{"compound": "SrZnRhSn₂", "space_group": "P4/nmm, tetragonal", "method": "MACE-MPA-0 (machine-learned potential)", "volume per atom [Å³ per atom]": 23.8}
{"compound": "Pd₅Zn₄Al", "space_group": "P4/mmm, tetragonal", "system": "(110) surface plane, 8.8 Å thin film", "method": "GGA-PBEsol", "remark": "doubtful", "density of states within about 0.2 eV of the Fermi energy [states/eV per atom]": 0.280}
{"compound": "ullmannite-type IrSbS", "system": "P_S center, 1/8 substitution", "method": "HSE", "remark": "doubtful: it includes the strain energy of another functional's geometry", "ΔE_sub [eV]": 0.93}
{"compound": "ScCuOS", "space_group": "P4/nmm", "system": "(101) surface, 6.6 Å film", "method": "r²SCAN", "ionization potential (IP) [eV]": 4.33}
{"compound": "YTiGe", "space_group": "I4/mmm, tetragonal", "system": "(100) surface plane, 8.0 Å thin film", "method": "HSE12", "net spin moment [μB/atom]": 0.67}
{"compound": "sodium nickel trifluoride", "space_group": "Cmcm, orthorhombic", "method": "OFR2", "remark": "not the ground state", "theoretical largest gap near E_F [eV]": 2.204, "theoretical HOMO-LUMO energy gap ΔE_HL [eV]": 2.204}
{"compound": "tetragonal calcium wolframate", "system": "substitutional vanadium on the calcium site, 1/8 substitution", "method": "HSE", "theoretical largest gap near E_F [eV]": 3.001, "theoretical HOMO-LUMO energy gap ΔE_HL [eV]": 3.001, "total magnetic moment per cell [μ_B]": 3, "maximum atom-resolved spin moment [μ_B]": 2.409}
{"compound": "Ta3Sn", "space_group": "Pm-3n", "system": "Lu substituting for Sn, 1 in 8", "method": "r²SCAN", "ΔE_sub [eV]": 1.59}
{"compound": "technetium(III) chloride", "space_group": "R-3m, rhombohedral", "system": "Fe_Tc center, 1/6 substitution", "method": "LDA", "remark": "doubtful: it includes the strain energy of another functional's geometry", "ΔE_sub [eV]": 2.35}
{"compound": "Na2TcI6", "space_group": "R-3", "system": "sheet, 3 layers", "method": "rVV10", "workfunction [eV]": 5.90}
{"compound": "C15 NbCr2", "space_group": "Fd-3m", "system": "Ag substituting for Nb, 1 in 8", "method": "r²SCAN", "ΔE_sub [eV]": 1.67}
{"compound": "La₈PtPd₅", "space_group": "I-4, tetragonal", "system": "Li_Pd center (site 1 of 2), 1/10 substitution", "method": "r²SCAN", "cell parameter a [angstrom]": 9.246, "cell length c [angstrom]": 9.168, "mean distance between the dopant and its 4 nearest neighbours [angstrom]": 3.120, "relative change in mean atomic volume [%]": 1.116}
{"compound": "Y2Zr2O7", "space_group": "C2/m", "system": "(010) surface, 4.7 Å film", "method": "r²SCAN", "electron affinity χ [eV]": 1.52}
{"compound": "diindium selenide", "space_group": "P-3m1, trigonal", "system": "(10-11) surface plane, 8.9 Å thin film", "method": "r2SCAN+rVV10", "workfunction [eV]": 3.86}
{"compound": "chromium sesquiselenide", "space_group": "P-31c, trigonal", "system": "Zn_Cr center (site 2 of 3), 1/16 substitution", "method": "optB86b-vdW", "remark": "doubtful: the average over energy may be far from the value at the Fermi level itself, and can even change the other way", "near-E_F spin polarization [%]": 79.20}
{"compound": "ScTi₂Ga₄", "space_group": "I4/mmm, tetragonal", "system": "(101) surface plane, 12.5 Å thin film", "method": "HSE", "remark": "doubtful: it includes the strain energy of another functional's geometry", "surface energy [J/m2]": 1.57}
{"compound": "CrSnO₄", "space_group": "I-4m2, tetragonal", "system": "(100) surface plane, 7.6 Å thin film", "method": "HISS", "net spin moment [μB/atom]": 0.33}
{"compound": "TiPt4S3Se7", "space_group": "P3m1", "method": "r²SCAN", "remark": "doubtful: the average over energy may be far from the value at the Fermi level itself, and can even change the other way", "density of states within about 0.4 eV of the Fermi energy [states/eV per atom]": 0.195}
{"compound": "Ti₂GaGe₃", "system": "(010) thin film, thickness ≈ 11 Å, indices referred to the ordered cell, Zr substituted for the outermost Ti", "method": "GGA-PBEsol", "density of states within about 0.2 eV of the Fermi energy [states/eV per atom]": 0.593}
{"compound": "AgInGa₂", "space_group": "P4/mmm, tetragonal", "method": "vdW-DF3-opt1", "density of states within about 0.4 eV of the Fermi energy [states/eV per atom]": 0.364}
{"compound": "Ag₄Cu", "space_group": "P4/nmm, tetragonal", "system": "(001) surface plane, 19.1 Å thin film", "method": "GGA-PBEsol", "density of states within about 0.2 eV of the Fermi energy [states/eV per atom]": 0.286}
{"compound": "Fe₄Ni₃Pt", "space_group": "I4/mmm, tetragonal", "method": "GGA-PBEsol", "energy relative to the composition-weighted average of FePt and FeNi in their P4/mmm forms [meV/atom]": 4.561}
{"compound": "Hf₆PtTe₂", "space_group": "P31m, trigonal", "method": "SCAN", "density of states within about 0.4 eV of the Fermi energy [states/eV per atom]": 0.537}
{"compound": "TiCoSi", "space_group": "P31m, trigonal", "method": "GGA-PBEsol", "density of states within about 0.4 eV of the Fermi energy [states/eV per atom]": 0.707}